Calculated properties

Al(CH₃)₂ on EtCp-covered Al/Ni-terminated NiAl(110) (3.0 EtCp per nm²), 1.64 nm² cell | rev-vdW-DF2 (remark: this method missed its lab check on clean surfaces) | formation energy (against Al(s), CH4(g) and H2(g)): 0.95 eV
RuOF₃I + HI → RuOF₂I₂ + HF (gas-phase protonolysis) | ωB97M-V//ωB97X-D3(BJ) (remark: this method missed its lab check on transition metals' reaction enthalpies) | reaction enthalpy at 298 K: -74.4 kJ/mol | Gibbs energy of reaction at 100 °C and 1 bar: -72.2 kJ/mol | Gibbs energy of reaction at 200 °C and 1 bar: -71.5 kJ/mol | Gibbs energy of reaction at 300 °C and 1 bar: -70.7 kJ/mol | Gibbs energy of reaction at 400 °C and 1 bar: -69.9 kJ/mol
Ru(Me-amd)2(CO)2 adsorbed on Ru(10-15) precovered with 5.9 NH per nm², 1.69 nm² cell, Me-amd: N,N'-dimethylacetamidinate | optB88-vdW//rev-vdW-DF2 (remark: the same calculation in rev-vdW-DF2 missed its lab check on clean surfaces; the layer rearranges into a higher form than its reference, and a lower one may exist; the search may have missed a lower arrangement of the layer) | adsorption energy (negative if bound): -2.84 eV
chlorine on the nitrogen site in an amorphous HfO₂/amorphous SiO₂ stack between TiN(001) electrodes with 1.7 excess oxygen atoms per nm², in the electrode's outer plane at interface 1 (with the amorphous HfO2), at a site bonded to 5 Ti, 8.6×10¹³ per cm² | r2SCAN meta-GGA (remark: one site in one model) | length of the Cl atom's shortest bond, to Ti: 2.380 Å | Bader charge of the Cl atom: -0.79 e
wurtzite GaN (P63mc), Si on Ga's site next to a vacancy of Ga, net spin 1 μB at charge -1 and 0 μB at charge -2 | DD-r2SCAN + one-dimensional multiphonon theory with HSE06 coupling (remark: such values missed their lab check badly, and real capture can be far faster) | direct multiphonon capture cross-section at 300 K (electron capture at charge -1): 3.5e-21 cm²
bare c(4×4)β-reconstructed AlAs(001) surface, reaction AsH2C(CH3)3(g) → AsHC(CH3)3* + H* (dissociative adsorption) at the two atoms of one dimer (bare As and bare As), the dimer is the middle one of its block, 1.28 nm² cell | r2SCAN+rVV10 | As-As distance at the transition state (a bond that the reaction forms): 2.87 Å | H-As distance at the transition state (a bond that the reaction forms): 1.56 Å | As-H distance at the transition state (a bond that the reaction breaks): 2.33 Å | lower bound on the transition state's imaginary frequency: 529 cm-1
ScAl7N8 (Cm), Sr on Al's site, an ordered alloy, on the 2a site with 4 N neighbours at a mean 1.91 Å | r2SCAN meta-GGA (remark: the spin is unsure) | unpaired electrons (charge 0): 1 | unpaired electrons (charge -1): 0.0
a shorted capacitor of polar (Pca21) Hf0.5Zr0.5O2 (001) between Ta-ended TaN(111) electrodes, 8 cation planes thick, ordered alloy, rock-salt TaN strained to fit the film, abrupt single-domain model, polarization counted from cubic fluorite, with 1 O added for each outermost cation at its top interface, at the top electrode | PBEsol with a finer k-mesh on r2SCAN+rVV10 geometries (remark: the same calculation in r2SCAN+rVV10 missed its lab check; an electrode reconstructed; includes any change in the interface's bonding) | change in the electron barrier on polarization switching (pointing away from the electrode minus toward it): 0.09 eV
near-interface O vacancy in SiO₂/Si(110), 4.3 Å into the amorphous SiO2 from interface 1, at a site bonded to 2 Si | HSE06 hybrid DFT (remark: one site in one model; this method missed its lab check) | effective correlation energy U (charge +1): -2.09 eV
(Ba,Ta)-codoped Hf₀.₅Zr₀.₅O₂ in the non-polar Pbcn phase, with Ba on 3.12% and Ta on 6.25% of cation sites, stress-free, one quasi-random Zr15Hf14Ta2BaO64 cell | r2SCAN+rVV10 | effective coordination number of Ba: 6.5 | mean bond length of Ba: 2.515 Å | effective coordination number of O: 2.8 | mean bond length of O: 2.081 Å
GeSe in non-crystalline form, reaction Ge-Se + HF → Ge-F + H-Se of one molecule with one Ge-Se bond, at one 2.4 Å bond picked for a low product, with the attacked Ge bonded to 4 Se, and the leaving Se to 2 Ge at an angle of 94° to the bond | r2SCAN+rVV10 (remark: barely checked against measurements; a learned potential made the glass; other bonds change too; probably about 0.2 eV too low, to judge by coupled cluster on molecules) | transition-state energy (relative to the free gas and the empty glass): 0.61 eV | activation barrier (from the molecule's lowest state beside the bond): 0.81 eV
a-InGaZnO₄ at a low density of 5.24 g/cm³, In atom (bonded to 5 O; 3.89 Å from the defect) at an O vacancy (charge 0; the missing O was bonded to 2 Ga and 1 Zn; nearest metals Ga at 1.3 Å, Ga at 1.5 Å, Zn at 3.1 Å, Ga at 3.9 Å and In at 3.9 Å) | r2SCAN meta-GGA (remark: such values missed their lab check, which had only other elements; a learned potential made the glass) | quadrupole coupling C_Q of ¹¹⁵In: 129 MHz | field-gradient asymmetry η: 0.33
thermal ALD of W on W(110) using WOF₄ and Si₂H₆, doses: 10 Pa for 2 s then 100 Pa for 10 s, with 5 s purges | a mean-field microkinetic model on RPBE//rev-vdW-DF2 (worse than guessing on published processes) (remark: this model missed its lab check; some by-products' volatility is assumed; saturation is unsure, as dense layers rebuild the surface) | lowest temperature of the ALD window (scanned from 50 to 400 °C): 175 °C | highest temperature of the ALD window (scanned from 50 to 400 °C): 400 °C
O vacancy with 2 H atoms added near the interface between Al₂O₃ and Al₀.₂₅Ga₀.₇₅N(0001), 0.8 Å into the amorphous Al2O3 from interface 1, the Ga face, (0001), of Al0.25Ga0.75N against Al2O3 | HSE06 hybrid DFT (remark: one site in one model; a metastable level; the passivant doesn't stay bonded at the defect; this method missed its lab check) | transition level above valence band of Al0.25Ga0.75N (+2/+1): 3.55 eV | transition level above valence band of Al0.25Ga0.75N (+1/0): 1.39 eV
freestanding 1T-HfS₂ monolayer with one Co adatom | HSE06 hybrid DFT (remark: depends on the cell's size; the carrier is lower when delocalised; such values missed their lab check) | transition level above valence band (0/-1): 2.41 eV | transition level below conduction band (0/-1): -0.23 eV | transition level relative to the vacuum level (0/-1): -4.64 eV
SnSSe/ZrSe₂ van der Waals bilayer sliding from AbC AcB to AbC BaC stacking, upper SnSSe layer with S facing ZrSe₂, Se facing vacuum and Sn in between, sites lettered from the bottom, anions in capitals, strained to a common lattice | optB86b-vdW (remark: not checked against measurements; rough, as the gap is nearly or fully closed; sensitive to the choice of valence shells) | interlayer binding energy (in AbC AcB stacking): 21.18 meV/Å² | sliding barrier (out of AbC AcB stacking): 21.73 meV per unit cell | sliding barrier per area (out of AbC AcB stacking): 1.778 meV/Å² | sliding barrier (out of AbC BaC stacking): 10.82 meV per unit cell | peak interlayer shear stress (out of AbC AcB stacking): 387 MPa